DFT results

compound, functional, thermal trap depth (1st electron) [eV], E_opt of the first trapped electron [eV], U_eff [eV]
fourfold vacancy beside Mg in polar HfO2 at Δμ(O) = −3 eV, "VASP (PBEsol, Makov-Payne)", 1.32, 2.45, 0.242